Computed values

InTlBrCl (R3m) by r2SCAN+rVV10 → hole mass (in the ab plane) 0.59 m_e, hole mass (along c) 0.24 m_e
Au3Cu8Sc (P3m1) by r2SCAN → field gradient Vzz (Sc) -1.27 ×10²¹ V/m², field gradient's asymmetry (Sc) 0.00, quadrupole coupling size (Sc) 6.76 MHz, highest NQR line (Sc) 1.45 MHz